Relaxed structures from a DFT study of these cases:
- bis(ethylcyclopentadienyl)ruthenium adsorbed on a full inhibitor layer of aniline (bound by aniline → C6H6N* + ½ H2; 3.9 per nm²) on Mo(110), with half a layer of O in threefold hollows (2×1)
- the reaction Ru(EtCp)2 → C14H17Ru* + H* (by C-H scission, on the surface's metal atoms; Ru(EtCp)2 = bis(ethylcyclopentadienyl)ruthenium) at a full inhibitor layer of aniline (bound by aniline → C6H6N* + ½ H2; 3.9 per nm²) on Mo(110), with half a layer of O in threefold hollows (2×1)
- the reaction [C6H5N]H* + Ru(EtCp)2 → [C6H5N]Ru(EtCp)* + EtCpH (Ru(EtCp)2 = bis(ethylcyclopentadienyl)ruthenium) at a full inhibitor layer of aniline (bound by aniline → C6H6N* + ½ H2; 3.9 per nm²) on Mo(110), with half a layer of O in threefold hollows (2×1)
- bis(ethylcyclopentadienyl)ruthenium adsorbed on a full inhibitor layer of aniline (bound by aniline → C6H6N* + ½ H2; 3.9 per nm²), less one molecule per cell, on Mo(110), with half a layer of O in threefold hollows (2×1)
- the reaction Ru(EtCp)2 → C14H17Ru* + H* (by C-H scission, on the surface's metal atoms; Ru(EtCp)2 = bis(ethylcyclopentadienyl)ruthenium) at a full inhibitor layer of aniline (bound by aniline → C6H6N* + ½ H2; 3.9 per nm²), less one molecule per cell, on Mo(110), with half a layer of O in threefold hollows (2×1)
- the reaction [C6H5N]H* + Ru(EtCp)2 → [C6H5N]Ru(EtCp)* + EtCpH (Ru(EtCp)2 = bis(ethylcyclopentadienyl)ruthenium) at a full inhibitor layer of aniline (bound by aniline → C6H6N* + ½ H2; 3.9 per nm²), less one molecule per cell, on Mo(110), with half a layer of O in threefold hollows (2×1)

They can include metastable forms and reference structures, such as a clean host or a free molecule. Learned potentials proposed many of the starting structures, and made any amorphous part.

A slab (C50H54Mo104N6O13Ru), relaxed in r2SCAN+rVV10 with the first 52 atoms held:
228
Lattice="13.7045 0 0 -5.4097 13.2607 0 0 0 30" pbc="T T F"
Mo 2.164 0.51 6
Mo 9.016 0.51 6
Mo -0.361 1.53 6
Mo 6.492 1.53 6
Mo 3.967 2.55 6
Mo 10.819 2.55 6
Mo 1.443 3.57 6
Mo 8.295 3.57 6
Mo -1.082 4.59 6
Mo 5.77 4.59 6
Mo 3.246 5.61 6
Mo 10.098 5.61 6
Mo 0.721 6.63 6
Mo 7.573 6.63 6
Mo -1.803 7.65 6
Mo 5.049 7.65 6
Mo 2.525 8.671 6
Mo 9.377 8.671 6
Mo 0 9.691 6
Mo 6.852 9.691 6
Mo -2.525 10.711 6
Mo 4.328 10.711 6
Mo 1.803 11.731 6
Mo 8.655 11.731 6
Mo -0.721 12.751 6
Mo 6.131 12.751 6
Mo 0 0 8.223
Mo 6.852 0 8.223
Mo 4.328 1.02 8.223
Mo 11.18 1.02 8.223
Mo 1.803 2.04 8.223
Mo 8.655 2.04 8.223
Mo -0.721 3.06 8.223
Mo 6.131 3.06 8.223
Mo 3.606 4.08 8.223
Mo 10.459 4.08 8.223
Mo 1.082 5.1 8.223
Mo 7.934 5.1 8.223
Mo -1.443 6.12 8.223
Mo 5.41 6.12 8.223
Mo 2.885 7.14 8.223
Mo 9.737 7.14 8.223
Mo 0.361 8.161 8.223
Mo 7.213 8.161 8.223
Mo -2.164 9.181 8.223
Mo 4.688 9.181 8.223
Mo 2.164 10.201 8.223
Mo 9.016 10.201 8.223
Mo -0.361 11.221 8.223
Mo 6.492 11.221 8.223
Mo -2.885 12.241 8.223
Mo 3.967 12.241 8.223
Mo 2.202 0.522 10.423
Mo -0.366 1.536 10.438
Mo 4.005 2.562 10.448
Mo 10.857 2.562 10.42
Mo 8.294 3.569 10.442
Mo -1.051 4.603 10.443
Mo 5.816 4.595 10.418
Mo 3.252 5.615 10.435
Mo 0.761 6.634 10.417
Mo 7.601 6.64 10.448
Mo -1.807 7.641 10.43
Mo 9.408 8.671 10.426
Mo 6.851 9.691 10.441
Mo 1.824 11.736 10.435
Mo 9.045 0.514 10.465
Mo 6.487 1.525 10.494
Mo 1.441 3.569 10.481
Mo 10.088 5.61 10.49
Mo 5.04 7.663 10.507
Mo 2.549 8.685 10.468
Mo -0.001 9.694 10.468
Mo -2.522 10.724 10.456
Mo 4.336 10.716 10.484
Mo 8.666 11.732 10.465
Mo -0.733 12.755 10.457
Mo 6.126 12.767 10.467
Mo 3.805 4.067 12.526
Mo -1.25 6.078 12.533
Mo 8.845 2.004 12.557
Mo 1.784 2.073 12.646
Mo 7.409 8.137 12.569
Mo 0.358 8.159 12.635
Mo 9.053 10.21 12.633
Mo -0.243 11.18 12.611
Mo -5.234 13.233 12.566
Mo 6.819 0.044 12.68
Mo 11.268 1.05 12.749
Mo -0.743 3.025 12.726
Mo 10.441 4.094 12.66
Mo 7.902 5.066 12.741
Mo 5.4 6.142 12.661
Mo 2.847 7.122 12.733
Mo -2.183 9.132 12.706
Mo 2.269 10.247 12.72
Mo 6.482 11.208 12.742
Mo 3.977 12.212 12.735
Mo 4.286 0.99 12.776
Mo 6.21 3.077 12.772
Mo 1.156 5.12 12.757
Mo 9.81 7.15 12.773
Mo 4.816 9.19 12.796
Mo -2.805 12.301 12.752
H 1.17 11.594 13.734
O 8.449 0.469 13.802
O 3.39 2.572 13.78
O -1.662 4.554 13.799
O 7.004 6.59 13.82
O 1.894 8.558 13.836
O -0.546 9.585 13.812
O -3.086 10.598 13.828
O 8.164 11.666 13.792
O 5.939 1.416 13.899
O 0.903 3.434 13.86
O 9.555 5.463 13.87
O 4.491 7.483 13.877
O 5.587 12.673 13.891
N 12.357 1.807 14.438
N 2.231 5.863 14.446
N -2.736 7.868 14.422
H 7.245 9.36 14.379
N 6.268 9.719 14.36
N 7.299 3.847 14.46
N -1.879 13.109 14.494
H -1.852 7.404 14.647
H -0.469 1.361 14.712
H 8.189 3.427 14.731
H 3.126 5.46 14.726
C 3.309 10.659 14.658
H 3.959 9.776 14.781
H 3.994 11.504 14.853
H -1.071 12.629 14.897
H 4.742 3.655 15.238
H 9.818 1.584 15.333
H -0.326 5.497 15.266
H 8.501 7.646 15.549
C 2.658 0.212 15.591
C 11.805 2.34 15.64
C 1.617 6.36 15.63
H -3.766 11.578 15.615
C 6.724 4.358 15.653
C -3.192 8.411 15.658
H 1.61 9.823 15.755
C 5.978 9.832 15.769
H 3.54 2.136 15.912
C 5.367 4.199 15.934
C 0.269 6.133 15.911
C 2.395 10.565 15.915
H 6.449 11.921 15.867
C 10.466 2.163 15.982
H 5.537 7.745 15.969
C 9.21 8.238 16.121
H -1.263 9.244 16.061
C -3.678 12.548 16.082
H -0.019 3.173 16.23
C 2.793 1.438 16.252
H 3.43 7.271 16.311
H 8.908 0.014 16.38
H 8.595 5.14 16.358
C -2.269 9.111 16.443
C 6.131 11.052 16.427
C 1.785 11.848 16.383
C -1.055 3.028 16.513
C 2.39 7.081 16.543
C 5.6 8.696 16.485
C 2.446 13.105 16.547
C 7.544 4.997 16.589
H 3.035 10.166 16.71
H -0.357 11.28 16.708
C 0.406 12.047 16.722
C 6.889 0.819 16.939
C 5.632 0.161 17.073
H 7.052 1.873 17.107
C 4.839 4.656 17.137
C -0.299 6.646 17.074
C 9.985 2.665 17.189
C -4.461 12.853 17.191
H 3.785 4.512 17.347
H -1.346 6.456 17.278
H 4.71 0.622 17.385
C 2.013 1.732 17.361
C 8.846 8.763 17.36
H 8.953 2.498 17.465
H 8.542 12.111 17.554
C 12.164 3.526 17.711
C 1.819 7.58 17.704
H 7.838 8.615 17.722
C -2.64 9.629 17.67
C 1.079 0.815 17.833
C 7.014 5.444 17.79
C 5.329 8.798 17.845
C 5.863 11.139 17.787
H 2.14 2.685 17.863
C 0.469 7.375 17.972
C 10.827 3.349 18.055
C 5.661 5.27 18.074
C 9.764 9.457 18.135
H -1.916 10.18 18.257
H 5.976 12.097 18.284
H -0.871 4.061 18.375
H 5.036 7.909 18.391
H 2.432 8.156 18.388
H 7.663 5.936 18.506
C 5.455 10.017 18.501
Ru 1.612 12.56 18.481
H 0.464 1.054 18.693
H 0.02 7.776 18.873
H 10.445 3.734 18.993
H 5.253 5.6 19.022
H 9.465 9.866 19.093
H -1.664 12.145 19.455
H 5.244 10.087 19.561
H -0.323 10.002 19.838
H 2.456 10.097 19.822
H 4.195 12.17 19.783
C 2.218 11.134 20.015
C 3.141 12.225 19.999
C 7.827 0.154 20.309
C 0.918 11.642 20.343
H 8.24 1.15 20.365
C -1.61 11.64 20.423
H -2.486 10.996 20.523
C 1.052 13.056 20.523
C -0.324 10.833 20.551
H 5.663 0.48 20.765
H -1.675 12.403 21.2
H -0.284 10.376 21.548

A slab (C50H54Mo104N6O13Ru), relaxed in r2SCAN+rVV10 with the first 52 atoms held:
228
Lattice="13.7045 0 0 -5.4097 13.2607 0 0 0 30" pbc="T T F"
Mo 2.164 0.51 6
Mo 9.016 0.51 6
Mo -0.361 1.53 6
Mo 6.492 1.53 6
Mo 3.967 2.55 6
Mo 10.819 2.55 6
Mo 1.443 3.57 6
Mo 8.295 3.57 6
Mo -1.082 4.59 6
Mo 5.77 4.59 6
Mo 3.246 5.61 6
Mo 10.098 5.61 6
Mo 0.721 6.63 6
Mo 7.573 6.63 6
Mo -1.803 7.65 6
Mo 5.049 7.65 6
Mo 2.525 8.671 6
Mo 9.377 8.671 6
Mo 0 9.691 6
Mo 6.852 9.691 6
Mo -2.525 10.711 6
Mo 4.328 10.711 6
Mo 1.803 11.731 6
Mo 8.655 11.731 6
Mo -0.721 12.751 6
Mo 6.131 12.751 6
Mo 0 0 8.223
Mo 6.852 0 8.223
Mo 4.328 1.02 8.223
Mo 11.18 1.02 8.223
Mo 1.803 2.04 8.223
Mo 8.655 2.04 8.223
Mo -0.721 3.06 8.223
Mo 6.131 3.06 8.223
Mo 3.606 4.08 8.223
Mo 10.459 4.08 8.223
Mo 1.082 5.1 8.223
Mo 7.934 5.1 8.223
Mo -1.443 6.12 8.223
Mo 5.41 6.12 8.223
Mo 2.885 7.14 8.223
Mo 9.737 7.14 8.223
Mo 0.361 8.161 8.223
Mo 7.213 8.161 8.223
Mo -2.164 9.181 8.223
Mo 4.688 9.181 8.223
Mo 2.164 10.201 8.223
Mo 9.016 10.201 8.223
Mo -0.361 11.221 8.223
Mo 6.492 11.221 8.223
Mo -2.885 12.241 8.223
Mo 3.967 12.241 8.223
Mo 2.21 0.528 10.419
Mo -0.357 1.533 10.449
Mo 10.865 2.55 10.421
Mo 4.005 2.567 10.443
Mo 8.305 3.559 10.434
Mo -1.053 4.605 10.443
Mo 5.816 4.594 10.417
Mo 3.252 5.619 10.439
Mo 0.757 6.64 10.417
Mo 7.597 6.623 10.442
Mo -1.811 7.647 10.435
Mo 9.389 8.664 10.446
Mo 6.86 9.67 10.433
Mo 1.826 11.736 10.438
Mo 9.043 0.509 10.459
Mo 6.489 1.525 10.494
Mo 1.441 3.574 10.483
Mo 10.086 5.609 10.487
Mo 5.061 7.656 10.516
Mo 2.549 8.686 10.478
Mo 0.001 9.696 10.474
Mo -2.518 10.726 10.451
Mo 4.316 10.699 10.463
Mo 8.689 11.735 10.45
Mo 6.127 12.743 10.479
Mo -0.728 12.756 10.455
Mo 8.857 2.012 12.545
Mo 3.815 4.068 12.525
Mo -1.247 6.089 12.531
Mo 0.345 8.169 12.641
Mo 9.042 10.227 12.615
Mo -0.233 11.183 12.618
Mo 6.483 11.288 12.587
Mo -5.197 13.254 12.569
Mo 6.831 0.041 12.679
Mo 1.79 2.083 12.653
Mo -0.744 3.033 12.741
Mo 10.448 4.106 12.653
Mo 7.898 5.094 12.729
Mo 5.406 6.151 12.663
Mo 2.843 7.132 12.742
Mo 7.395 8.175 12.719
Mo -2.194 9.149 12.721
Mo 2.293 10.233 12.731
Mo 3.975 12.213 12.718
Mo -2.791 12.303 12.738
Mo 4.299 1.003 12.761
Mo 11.263 1.073 12.758
Mo 6.22 3.074 12.753
Mo 1.15 5.127 12.756
Mo 9.793 7.168 12.773
Mo 4.833 9.219 12.796
H 1.197 11.575 13.744
O 8.467 0.479 13.796
O 3.399 2.573 13.788
O -1.663 4.563 13.804
O 1.886 8.56 13.844
O -0.552 9.6 13.822
O -3.121 10.629 13.828
O 8.086 11.639 13.766
O 5.619 12.645 13.846
O 5.946 1.423 13.89
O 0.908 3.445 13.866
O 9.556 5.465 13.86
O 7.005 6.528 13.869
O 4.478 7.496 13.868
N 12.357 1.802 14.442
N 7.371 3.774 14.421
N -2.767 7.905 14.418
N 6.477 9.278 14.392
H 7.032 10.134 14.412
N 2.2 5.872 14.456
N -1.841 13.106 14.478
H 8.292 3.37 14.61
C 3.442 10.643 14.633
H -0.478 1.338 14.721
H 3.083 5.449 14.739
H -1.903 7.411 14.658
H 4.28 9.925 14.747
H 3.963 11.605 14.818
H -1.02 12.659 14.895
H 4.78 3.905 15.179
H -0.415 5.72 15.175
H -4.064 11.933 15.409
H 10.039 0.951 15.486
C 2.731 0.308 15.557
C 1.587 6.369 15.639
C 11.748 2.234 15.667
C 6.856 4.12 15.691
C -3.302 8.345 15.68
H 8.877 6.833 15.766
H 5.737 7.041 15.834
C 6.204 9.137 15.785
H 2.066 9.452 15.812
C 0.211 6.28 15.86
H -1.87 9.924 15.87
C 2.632 10.374 15.93
C -3.823 12.854 15.919
H 8.15 0.126 15.991
H 3.988 1.97 16.039
C 5.488 4.146 15.964
C 10.54 1.688 16.1
H -0.338 3.555 16.136
H 6.636 11.227 16.07
C 3.085 1.438 16.297
C 9.356 7.654 16.286
H 3.454 7.048 16.437
C 5.81 7.953 16.406
C -2.681 9.398 16.355
C 1.699 11.448 16.406
C 1.887 12.867 16.392
C -1.282 3.148 16.477
H 8.82 4.388 16.518
C 2.39 6.959 16.617
C 6.344 10.301 16.561
C 7.757 4.383 16.73
H 3.378 10.183 16.71
C 6.136 0.228 16.947
C 0.788 0.026 16.973
C -0.354 6.821 17.012
C 0.414 11.197 16.99
H 5.983 1.292 17.054
H -0.01 10.213 17.137
H -1.424 6.741 17.168
H 8.202 12.714 17.241
C 10.016 2.045 17.339
C 5.033 4.393 17.254
C -0.186 12.452 17.331
C 2.292 1.856 17.356
H 3.966 4.407 17.444
C 8.956 8.001 17.573
C -3.107 9.755 17.625
C 1.133 1.162 17.693
H 9.082 1.601 17.669
C 11.891 3.506 17.708
C 1.825 7.487 17.768
C 5.546 7.957 17.773
H -1.154 12.599 17.786
H 2.581 2.73 17.928
C 6.103 10.284 17.923
C 7.298 4.608 18.018
C 0.447 7.436 17.966
H 8.15 7.451 18.04
C 10.691 2.953 18.147
H -2.635 10.589 18.133
H 5.239 7.032 18.243
C 9.568 9.051 18.244
H -1.28 4.218 18.329
C 5.933 4.602 18.291
H 0.51 1.501 18.511
H 2.468 7.971 18.496
C 5.697 9.104 18.539
H 6.228 11.192 18.502
Ru 1.651 12.242 18.457
H 8.014 4.789 18.811
H 0.001 7.865 18.855
H 10.287 3.226 19.114
H 9.24 9.325 19.24
H 4.401 12.871 19.165
H 5.576 4.765 19.301
H 3.557 10.325 19.518
H 5.512 9.077 19.606
H -0.777 10.316 19.566
C 3.465 12.562 19.608
C 3.019 11.218 19.799
C 7.849 0.172 20.091
H 7.873 1.252 20.081
H 1.326 9.171 20.315
C 1.719 11.245 20.4
C -0.564 10.162 20.624
C 1.365 12.623 20.577
C 0.939 10.047 20.844
H -1.08 9.259 20.956
H 0.443 12.992 20.999
H -0.984 11.005 21.176
H 1.141 9.872 21.909

A slab (C36H36Mo104N6O13), relaxed in r2SCAN+rVV10 with the first 52 atoms held:
195
Lattice="13.7045 0 0 -5.4097 13.2607 0 0 0 27.5" pbc="T T F"
Mo 2.164 0.51 6
Mo 9.016 0.51 6
Mo -0.361 1.53 6
Mo 6.492 1.53 6
Mo 3.967 2.55 6
Mo 10.819 2.55 6
Mo 1.443 3.57 6
Mo 8.295 3.57 6
Mo -1.082 4.59 6
Mo 5.77 4.59 6
Mo 3.246 5.61 6
Mo 10.098 5.61 6
Mo 0.721 6.63 6
Mo 7.573 6.63 6
Mo -1.803 7.65 6
Mo 5.049 7.65 6
Mo 2.525 8.671 6
Mo 9.377 8.671 6
Mo 0 9.691 6
Mo 6.852 9.691 6
Mo -2.525 10.711 6
Mo 4.328 10.711 6
Mo 1.803 11.731 6
Mo 8.655 11.731 6
Mo -0.721 12.751 6
Mo 6.131 12.751 6
Mo 0 0 8.223
Mo 6.852 0 8.223
Mo 4.328 1.02 8.223
Mo 11.18 1.02 8.223
Mo 1.803 2.04 8.223
Mo 8.655 2.04 8.223
Mo -0.721 3.06 8.223
Mo 6.131 3.06 8.223
Mo 3.606 4.08 8.223
Mo 10.459 4.08 8.223
Mo 1.082 5.1 8.223
Mo 7.934 5.1 8.223
Mo -1.443 6.12 8.223
Mo 5.41 6.12 8.223
Mo 2.885 7.14 8.223
Mo 9.737 7.14 8.223
Mo 0.361 8.161 8.223
Mo 7.213 8.161 8.223
Mo -2.164 9.181 8.223
Mo 4.688 9.181 8.223
Mo 2.164 10.201 8.223
Mo 9.016 10.201 8.223
Mo -0.361 11.221 8.223
Mo 6.492 11.221 8.223
Mo -2.885 12.241 8.223
Mo 3.967 12.241 8.223
Mo 2.206 0.529 10.42
Mo 3.997 2.572 10.448
Mo 10.86 2.553 10.426
Mo 8.3 3.556 10.447
Mo 5.814 4.592 10.43
Mo 3.241 5.62 10.446
Mo 0.749 6.641 10.426
Mo 6.869 9.676 10.433
Mo 4.346 10.702 10.422
Mo 1.826 11.735 10.402
Mo -0.724 12.763 10.442
Mo 9.043 0.502 10.471
Mo -0.36 1.533 10.451
Mo 6.489 1.523 10.495
Mo 1.438 3.573 10.491
Mo -1.057 4.604 10.453
Mo 10.086 5.608 10.498
Mo 7.601 6.628 10.458
Mo -1.809 7.647 10.455
Mo 5.063 7.653 10.502
Mo 2.543 8.688 10.453
Mo 9.393 8.665 10.458
Mo -0.004 9.695 10.473
Mo -2.513 10.724 10.459
Mo 8.684 11.735 10.458
Mo 6.133 12.75 10.476
Mo 3.809 4.052 12.549
Mo 8.846 2.01 12.581
Mo -1.246 6.09 12.556
Mo 2.324 10.202 12.584
Mo 9.037 10.237 12.632
Mo -0.218 11.196 12.587
Mo 6.453 11.264 12.623
Mo -5.217 13.241 12.57
Mo 4.304 1.008 12.74
Mo 1.787 2.07 12.663
Mo -0.75 3.029 12.744
Mo 10.436 4.103 12.665
Mo 7.898 5.082 12.74
Mo 5.398 6.139 12.663
Mo 2.833 7.115 12.739
Mo 0.342 8.182 12.664
Mo 7.384 8.193 12.723
Mo -2.202 9.145 12.741
Mo 4.802 9.2 12.705
Mo 3.936 12.233 12.667
Mo -2.786 12.292 12.723
Mo 1.408 13.25 12.667
Mo 11.253 1.062 12.753
Mo 6.206 3.077 12.77
Mo 1.136 5.135 12.778
Mo 9.774 7.186 12.805
O 8.442 0.409 13.798
O 3.39 2.537 13.816
O -1.676 4.554 13.812
O 4.475 7.532 13.821
O 1.955 8.676 13.805
O -0.516 9.643 13.812
O -3.128 10.645 13.834
O 8.075 11.647 13.787
O 5.534 12.629 13.848
O 5.963 1.377 13.874
O 0.904 3.434 13.877
O 9.554 5.471 13.878
O 6.992 6.543 13.861
N 6.31 9.398 14.327
N 12.332 1.784 14.449
N 7.327 3.807 14.441
H 7.003 10.149 14.424
N -1.745 13.031 14.441
N 2.152 5.944 14.474
N -2.822 7.962 14.478
H -0.479 1.368 14.726
H 8.239 3.411 14.684
H -0.859 12.62 14.739
H 3 5.506 14.835
H -1.975 7.462 14.757
H -4.261 12.48 15.249
H 9.822 1.293 15.321
H 4.764 3.576 15.292
H -0.355 5.366 15.311
C 3.009 0.237 15.62
C 1.45 6.514 15.584
H 8.447 7.636 15.629
C 11.724 2.253 15.65
C 6.774 4.263 15.667
C -3.322 8.581 15.671
C 5.786 9.355 15.667
H 5.801 11.505 15.763
C 0.134 6.149 15.876
H 5.717 7.218 15.893
C -3.732 13.176 15.887
C 10.397 1.949 15.963
C 5.425 4.091 15.98
H -1.484 9.634 15.986
H 3.098 7.757 16.138
C 9.098 8.335 16.147
H 4.761 1.251 16.332
H -0.183 3.221 16.303
H 8.665 5.02 16.343
C 5.597 10.589 16.307
C 2.089 7.458 16.386
C 5.535 8.175 16.362
C -2.477 9.445 16.376
C 3.725 1.005 16.541
C -1.217 3.001 16.548
C 7.624 4.86 16.605
C -0.535 6.742 16.944
C 1.058 0.395 17.036
C 9.836 2.42 17.147
H 0.025 0.126 17.235
C 4.942 4.487 17.224
H -1.557 6.447 17.159
C 8.666 8.957 17.319
H 8.807 2.173 17.382
H 3.894 4.333 17.456
C 1.422 8.035 17.456
C -2.919 10.069 17.529
C 5.149 10.644 17.616
C 3.105 1.462 17.695
C 11.921 3.463 17.727
C 0.103 7.687 17.735
C 5.074 8.248 17.673
H 7.672 8.751 17.695
C 7.141 5.231 17.849
C 1.765 1.176 17.941
C 10.591 3.185 18.028
C 9.5 9.828 18.006
H -2.264 10.761 18.048
H 1.935 8.775 18.059
H 5.01 11.609 18.091
C 5.8 5.032 18.17
H 4.866 7.328 18.2
C 4.876 9.468 18.305
H 3.675 2.053 18.403
H -1.181 4.053 18.409
H 7.813 5.686 18.568
H -0.426 8.155 18.557
H 1.282 1.543 18.839
H 10.15 3.551 18.947
H 9.15 10.318 18.907
H 5.428 5.305 19.151
H 4.519 9.499 19.328
